DFT results

Ca₂SnO₄ (Pbam, #55), Sb_{Sn}, substitution level 1/4
functional: PBE
lattice parameter a: 5.807 angstrom
lattice constant b: 9.844 angstrom
lattice constant c: 3.325 angstrom
⟨dNN⟩ (dopant site, 6-fold coordination): 2.162 angstrom
relative change in volume per atom: 1.095 %

Nb₂S₃Te (P3m1, #156)
functional: PBE+D3(BJ)
lattice parameter a: 3.377 angstrom
lattice constant c: 12.25 angstrom

Al2PAs (P-4m2)
functional: PBE
lattice parameter a: 3.978 angstrom
lattice constant c: 11.23 angstrom

LiPbOI (C2/m)
functional: PBE
lattice parameter a: 14.44 angstrom
lattice constant b: 4.093 angstrom
lattice constant c: 8.606 angstrom
ρ_calc: 5.639 g cm⁻³
mean nearest-neighbour (NN) spacing: 2.178 angstrom
cell angle beta (conventional cell): 124.2 degrees

TiTaRu₂ (Fm3̄m, #225)
functional: PBEsol
lattice parameter a: 6.189 angstrom
ρ_calc: 12.07 g cm⁻³
mean nearest-neighbour (NN) spacing: 2.680 angstrom
minimum interatomic distance: 2.680 angstrom

BaTiO₃ (Pmm2, #25), C_{O} (site 1 of 3), +1.5% equibiaxial strain parallel to (100), C doping level 16.7%
functional: PBEsol
lattice parameter a: 4.080 angstrom
lattice constant b: 4.019 angstrom
lattice constant c: 4.097 angstrom
⟨dNN⟩ (dopant site, 2-fold coordination): 2.126 angstrom
relative change in volume per atom: 4.072 %

RhCoPtAl₃ (P4mm, #99)
functional: PBE
lattice parameter a: 2.998 angstrom
lattice constant c: 8.907 angstrom

monoclinic Ba₂BiTaO₆
functional: r2SCAN
lattice parameter a: 10.47 angstrom
lattice constant b: 6.050 angstrom
lattice constant c: 6.115 angstrom
ρ_calc: 7.992 g cm⁻³
mean nearest-neighbour (NN) spacing: 2.173 angstrom
cell angle beta (conventional cell): 125.3 degrees

cubic BaZrO₃ (Pm3̄m, #221)
functional: PBE
lattice parameter a: 4.228 angstrom
measured: a = 4.19 Å

geikielite (MgTiO₃), Sb_{Ti}, substitution level 1/8
functional: PBE
lattice parameter a: 5.140 angstrom
lattice constant c: 14.03 angstrom
⟨dNN⟩ (dopant site, 3-fold coordination): 2.054 angstrom
relative change in volume per atom: 2.034 %

CuGaSeTe (Cc, #9)
functional: PBEsol
lattice parameter a: 8.185 angstrom
lattice constant b: 8.185 angstrom
lattice constant c: 7.041 angstrom
ρ_calc: 5.842 g cm⁻³
mean nearest-neighbour (NN) spacing: 2.446 angstrom
cell angle beta (conventional cell): 125.0 degrees

MgAg (R3̄m, #166), Zn_{Mg}, Zn doping level: 6.25%
functional: PBEsol
lattice parameter a: 3.008 angstrom
lattice constant c: 13.69 angstrom
⟨dNN⟩ (dopant site, 12-fold coordination): 2.893 angstrom
relative change in volume per atom: -1.169 %